Computed values

| Crystal | Space group | Case | Theory | Remark | Result |
|---|---|---|---|---|---|
| cubic ZnSe | - | substitutional N on the Se site adjacent to a missing Se atom (NSe–VSe), charge +1, Cs symmetry, local vibrational mode: the highest of 4, mainly a stretch of Zn-N | HSE06 at r2SCAN's lattice | the structure may be metastable in r2SCAN | harmonic frequency calculated in the 64-atom host supercell with one k-point 618 cm⁻¹ |
| amorphous SiO2 with a surface OH density of 4.1 nm⁻² | - | band of the Si-O stretch of OH bonded to Hf and Si (one mode per cell) at the reacting site after the step O-H* + (O)2Hf(NEtMe)2* → (O)3Hf(NEtMe)* + HNEtMe (earlier: Hf(NEtMe)4 binds at O-H and loses NEtMe as HNEtMe, then the grafted group loses NEtMe as HNEtMe to another O-H), 1.5 nm² cell | rev-vdW-DF2 | such values missed their lab check in r2SCAN+rVV10; one small patch, and a learned potential made the glass; the product may have lower forms | wave number (harmonic) 834 cm⁻¹ |
| bare Si(100), with buckled dimers (p(2×2)) | - | band of the Hf-N stretch of N bonded to two C and Hf (mixed with the rock of CH3 bonded to N; symmetric N-C stretch of CH3 bonded to N; the higher in wavenumber of 2 such; one mode per cell) at the reacting site after the step HfCp(NMe2)3 → Hf(C5H5)(NMe2)2* + NMe2*, 1.2 nm² cell | rev-vdW-DF2 | the product may have lower forms | wave number (harmonic) 527 cm⁻¹ |
| bare Ru(0001) surface | - | band of the antisymmetric deformation of CH3 bonded to three Ru (2 modes per cell) at the reacting site after the step OMe* → O* + CH3* (earlier: OMe is adsorbed alone), 1.0 nm² cell | r2SCAN+rVV10 | such values missed their lab check in r2SCAN+rVV10; the product may have lower forms | intensity-weighted centroid of the harmonic frequencies 1320 cm⁻¹; ν̃_harm with H replaced by ²H 958 cm⁻¹ |
| zinc-blende CdTe | F-43m | Cl on Te's site next to interstitial H, charge 0, Cs symmetry, local vibrational mode: the 4th highest of 4 | r2SCAN | - | wave number within the harmonic approximation 197 cm⁻¹; harmonic frequency for ³⁷Cl substituted for ³⁵Cl on the defect Cl 192 cm⁻¹ |
| wurtzite ZnO | P63mc | Mg on Zn's site next to Si on Zn's site, charge +2, Cs symmetry, local vibrational mode: the 2nd highest of 9 found about its light atoms | HSE06 at r2SCAN's lattice | its lab check passed, but had no case like this; further local modes may be missing | wave number within the harmonic approximation 849 cm⁻¹ |
| 2H-MoS2 | P63/mmc | O on S's site next to Ti on Mo's site, 2H polytype, at the measured lattice, charge -1, Cs symmetry, local vibrational mode: the highest of 3 | RPBE | - | wave number within the harmonic approximation 533 cm⁻¹ |
| hydroxylated α-Al2O3(0001), with 15.3 bridging OH per nm² | - | loss peak (mostly the O-H stretch of OH bonded to two Al; the lower in wavenumber of 2 such) in the infrared difference spectrum (after less before, reacting groups only, field normal to the surface, 20 cm-1 line width) of the step O-H* + RuCp2 → O-Ru(C5H5)* + CpH, 1.4 nm² cell | r2SCAN+rVV10 | such values missed their lab check in r2SCAN+rVV10; the product may have lower forms | wave number (harmonic) 3800 cm⁻¹ |
| α-quartz GeO2 | P3121 | N on O's site next to N on O's site, charge +1, C1 symmetry, local vibrational mode: the 3rd highest of 5, in a phonon gap | HSE06 at r2SCAN's lattice | its lab check passed, but had no case like this | wave number within the harmonic approximation 806 cm⁻¹ |
| bare Rh(111) surface | - | band of the Rh-O stretch of O bonded to Mo and Rh (2 modes per cell) at the reacting site after the step MoO2Cl2 → MoO2Cl* + Cl*, 1.0 nm² cell | PBEsol | such values missed their lab check in r2SCAN+rVV10; the product may have lower forms | intensity-weighted centroid of the harmonic frequencies 378 cm⁻¹ |
| C-type Y2O3 | - | substitutional Si on the Y site adjacent to substitutional Zr on the Y site (SiY–ZrY), charge -1, C1 symmetry, local vibrational mode: the highest of 2 found about its light atoms, mainly a stretch of O-Si | RPBE at r2SCAN's lattice | its lab check passed, but had no case like this | wave number within the harmonic approximation 728 cm⁻¹ |
| ferroelectric orthorhombic HfO2 | - | substitutional Ti on the Hf site adjacent to the O self-interstitial (Ti_Hf–O_i), charge 0, at a 3-fold site of O, C1 symmetry, local vibrational mode: the only one, mainly a stretch of O-O | r2SCAN | its lab check passed, but had no case like this; the structure may be metastable in r2SCAN | wave number within the harmonic approximation 951 cm⁻¹; ω_harm (¹⁶O→¹⁸O at defect O) 925 cm⁻¹; harmonic vibrational frequency with one ¹⁶O atom 1.44 Å from the defect's O replaced by ¹⁸O 926 cm⁻¹ |
| bare Mo(110) surface | - | band of the rock of CH3 bonded to N (mixed with the antisymmetric N-C stretch of CH3 bonded to N; the 4th highest in wavenumber of 4 such; one mode per cell) at the reacting site before the step NMe2* → NMe* + CH3* (earlier: NMe2 is adsorbed alone), 1.1 nm² cell | r2SCAN+rVV10 | such values missed their lab check in r2SCAN+rVV10 | wave number (harmonic) 1022 cm⁻¹; ν̃_harm with H replaced by ²H 795 cm⁻¹ |
| β-Si3N4(0001) with 6.0 NH2 and 6.0 NH per nm² | - | band of the symmetric N-H stretch of weakly hydrogen-bonded NH2 bonded to Si (3 modes per cell) at the reacting site before the step N-H* + Si(nPr)(OMe)3 → N-Si(nPr)(OMe)2* + MeOH, 1.5 nm² cell | rev-vdW-DF2 | such values missed their lab check in r2SCAN+rVV10 | intensity-weighted centroid of the harmonic frequencies 3391 cm⁻¹ |
| monoclinic ZrO2 | P21/c | N on O's site next to Si on Zr's site, charge -1, at a 4-fold site of O, C1 symmetry, local vibrational mode: the 3rd highest of 3, shared by the defect's Si and N | PBEsol at r2SCAN's lattice | its lab check passed, but had no case like this; may lie within the host's longitudinal optical band | wave number within the harmonic approximation 794 cm⁻¹ |
| amorphous InGaZnO4 with a surface OH density of 6.9 nm⁻² | - | band of the bend of OH bonded to Ga and In (mixed with the bend of OH bonded to two Zn; the 3rd highest in wavenumber of 4 such; one mode per cell) at the reacting site before the step O-H* + WF6 → O-WF5* + HF, 1.2 nm² cell | PBEsol | such values missed their lab check in r2SCAN+rVV10; one small patch, and a learned potential made the glass | wave number (harmonic) 837 cm⁻¹ |
| ordered Hf0.5Zr0.5O2 | Pc | substitutional C on the O site adjacent to substitutional Y on the Hf site (CO–YHf), polar orthorhombic phase, Hf and Zr in alternate (001) planes, charge -1, at a 4-fold site of O, C1 symmetry, local vibrational mode: the only one, an asymmetric Zr-C-Hf stretch | r2SCAN | its lab check passed, but had no case like this | wave number within the harmonic approximation 847 cm⁻¹; vibrational frequency in the harmonic approximation with the defect's C labelled as ¹³C rather than ¹²C 820 cm⁻¹ |
| wurtzite GaN | - | substitutional B on the Ga site adjacent to substitutional Mg on the Ga site (BGa–MgGa), charge 0, C1 symmetry, local vibrational mode: the highest of 9, mainly a stretch of N-B | HSE06 at r2SCAN's lattice | - | wave number within the harmonic approximation 1025 cm⁻¹ |
| CuAu-I ordered In0.5Ga0.5As | P-4m2 | substitutional S on the As site adjacent to a missing In atom (SAs–VIn), In and Ga in alternate (001) planes (the real alloy is mostly random), charge -2, Cs symmetry, local vibrational mode: the only one | HSE06 at r2SCAN's lattice | may lie within the host's longitudinal optical band | harmonic frequency calculated in the 64-atom host supercell with one k-point 286 cm⁻¹ |
| hydroxylated hexagonal La2O3(0001), with 10.0 OH per nm² | - | band of the antisymmetric La-O stretch of O bonded to three La and Mo (mixed with the bend of OH bonded to three La; skeletal bend at Mo bonded to Cl and four O; one mode per cell) at the reacting site after the step O-H* + MoO2Cl2 → O-MoO2Cl* + HCl, 1.2 nm² cell | PBEsol | such values missed their lab check in r2SCAN+rVV10; one of several forms of this termination; the product may have lower forms; less sure, as it couples to atoms that were held | wave number (harmonic) 443 cm⁻¹ |
| 2H-WS2 | P63/mmc | N on S's site next to a vacancy of W, 2H polytype, at the measured lattice, charge 0, Cs symmetry, local vibrational mode: the 2nd highest of 2 | HSE06 | - | wave number within the harmonic approximation 503 cm⁻¹ |
| 4H-SiC | - | substitutional vanadium on the Si site adjacent to H at an interstitial site, 4H polytype, charge -1, nearly C3v symmetry, local vibrational mode: the highest of 3, mainly a stretch of V-H | HSE06 at r2SCAN's lattice | - | wave number within the harmonic approximation 1808 cm⁻¹ |
| bare Cu(111) surface | - | band of the C-H stretch of CH bonded to two C (one mode per cell) at the reacting site after the step RuCp2 → Ru(C5H5)* + C5H5*, 0.9 nm² cell | PBEsol | such values missed their lab check in r2SCAN+rVV10; the product may have lower forms | wave number (harmonic) 3032 cm⁻¹ |
| SH/H-terminated Ge(100)-(2×1) (one of each per dimer, all SH on the same side of the dimer row) | - | band of the bend of SH bonded to Ge and Hf (the lower in wavenumber of 2 such; one mode per cell) at the reacting site after the step S-H* + HfCl4 → S-HfCl3* + HCl, 1.3 nm² cell | PBEsol | the product may have lower forms | wave number (harmonic) 518 cm⁻¹ |
| zinc-blende GaAs | F-43m | substitutional Se on the As site adjacent to substitutional Si on the As site (SeAs–SiAs), charge 0, Cs symmetry, local vibrational mode: the 3rd highest of 3, mainly a stretch of Ga-Si | PBEsol at r2SCAN's lattice | - | harmonic frequency calculated in the 64-atom host supercell with one k-point 369 cm⁻¹ |
| bare Ir(111) surface | - | band of the skeletal bend at CH bonded to two C and Ir (mixed with the symmetric Ir-C stretch of CH bonded to two C and Ir; the 4th highest in wavenumber of 4 such; 2 modes per cell) at the reacting site after the step RuCp2 → Ru(C5H5)* + C5H5*, 1.0 nm² cell | r2SCAN+rVV10 | such values missed their lab check in r2SCAN+rVV10; the product may have lower forms | intensity-weighted centroid of the harmonic frequencies 426 cm⁻¹; ν̃_harm with H replaced by ²H 410 cm⁻¹ |
| rhombohedral LaAlO3 | - | substitutional Hf on the Al site adjacent to H at an interstitial site (Hf_Al–H_i), charge 0, C1 symmetry, local vibrational mode: the 2nd highest of 3 found about its light atoms | r2SCAN | - | wave number within the harmonic approximation 1450 cm⁻¹; wavenumber ν̃ in the harmonic approximation for ²H on the defect's H site 1035 cm⁻¹ |
| cubic diamond (C) | - | substitutional Sn atom adjacent to the C self-interstitial (Sn_C–C_i), charge +1, Cs symmetry, further mode above the host's phonon bands: the highest of 4 calculated, largest on a C with 4 C as neighbours | r2SCAN | the defect has a further local mode, which wasn't calculated | wave number within the harmonic approximation 2246 cm⁻¹ |
| InAs(110), clean surface | - | band of the torsion of CH3 bonded to N (mixed with the In-N stretch of N bonded to two C and In; skeletal bend at N bonded to two C and In; one mode per cell) at the reacting site after the step SiMe3(NMe2) → SiMe3* + NMe2*, 1.6 nm² cell | r2SCAN+rVV10 | the product may have lower forms | wave number (harmonic) 308 cm⁻¹; ν̃_harm with H replaced by ²H 271 cm⁻¹ |
| cubic Sc2O3 | - | substitutional Mg on the Sc site adjacent to substitutional N on the O site (MgSc–NO), charge +3, C1 symmetry, local vibrational mode: the 2nd highest of 2, an asymmetric O-N-O stretch | r2SCAN | its lab check passed, but had no case like this | wave number within the harmonic approximation 909 cm⁻¹; harmonic vibrational frequency with the defect's ¹⁴N replaced by ¹⁵N 891 cm⁻¹; harmonic frequency ω with an O atom 1.39 Å away from the defect's N labeled as ¹⁸O instead of ¹⁶O 894 cm⁻¹ |
| bare Al(111) surface | - | band of the antisymmetric Mo-O stretch of O bonded to Al and Mo (mixed with the Al-O stretch of O bonded to Al and Mo; one mode per cell) at the reacting site after the step MoO2Cl2 → MoO2Cl* + Cl*, 1.1 nm² cell | PBEsol | such values missed their lab check in r2SCAN+rVV10; the product may have lower forms | wave number (harmonic) 666 cm⁻¹ |
| otherwise clean Si0.25Ge0.75(001)-2×1 | - | band of the bend of SiH bonded to two Ge and Si (the lower in wavenumber of 2 such; one mode per cell) at the reacting site before the step Cl* + H* → HCl(g) (at neighbouring atoms of two dimers in one row (Si-Cl and Si-H)), 2.5 nm² cell | PBEsol | - | wave number (harmonic) 534 cm⁻¹ |